Computed values

formula; space group; functional; remark; result
Lu2Ni2Al; Immm, #71; r²SCAN + Boltzmann transport; this method missed its lab check; "phonon-limited electron mean free path at 295 K along the a axis, calculated as ρλ divided by the phonon-limited resistivity 8.72 nm; electron mean free path in the b direction at 295 K, as the ρλ product over the electron-phonon resistivity 6.27 nm; electron mean free path λ along c at 295 K, from the ρλ product and the phonon-limited resistivity 5.90 nm; λe along a (current-weighted, T = 295 K) 9.29 nm; current-weighted electron mean free path along the b axis at 295 K 7.05 nm; c-axis electron mean free path at 295 K (current-weighted average) 6.60 nm"
hexagonal Laves phase YOs2; -; r²SCAN+SOC + Boltzmann transport; "the same calculation in r2SCAN missed its lab check; the phonons aren't converged; the lattice has imaginary phonons at 295 K in one or more functionals; the mean free path is too short for Boltzmann transport to be reliable"; "phonon-limited electron mean free path at 295 K along the a axis, calculated as ρλ divided by the phonon-limited resistivity 1.06 nm; electron mean free path λ along c at 295 K, from the ρλ product and the phonon-limited resistivity 1.02 nm; λe along a (current-weighted, T = 295 K) 1.21 nm; c-axis electron mean free path at 295 K (current-weighted average) 1.13 nm"